Simulation summary

HSE06 predicts that Sb on N's site in wurtzite AlN (P63mc) (charge +1, spin 1/2, about C3v symmetry, nucleus: N with 4 Al at 1.87 to 1.90 Å, 3.07 Å from the atom with the most spin, mean of 3 alike) has an isotropic hyperfine parameter A$_{iso}$ of ¹⁴N of 13.1 MHz, a nitrogen-14 anisotropic hyperfine parameter (A∥ − a)/2 of 3.92 MHz, a ¹⁴N nuclear quadrupole coupling constant of 0.41 MHz, an electric field gradient asymmetry parameter of 0.23, a net unpaired spin inside the atomic Voronoi polyhedron of 0.076 electrons and a N$_{s}$↑ − N$_{s}$↓ in the atom's PAW sphere of 0.005 electrons. HSE06 predicts that a Li$_{\mathrm{Ga}}$-In$_{\mathrm{Ga}}$ pair in wurtzite gallium(III) nitride (P6$_{3}$mc, no. 186) (charge -1, spin 1/2, about Cs symmetry, nucleus: N with 4 Ga at 1.95 to 1.96 Å, 2.98 Å from the atom with the most spin, mean of 2 alike) has an isotropic hyperfine parameter A$_{iso}$ of ¹⁴N of 4.14 MHz, a nitrogen-14 anisotropic hyperfine parameter (A∥ − a)/2 of 2.52 MHz, a ¹⁴N nuclear quadrupole coupling constant of 0.22 MHz, an electric field gradient asymmetry parameter of 0.42, a net unpaired spin inside the atomic Voronoi polyhedron of 0.044 electrons and a N$_{s}$↑ − N$_{s}$↓ in the atom's PAW sphere of 0.002 electrons.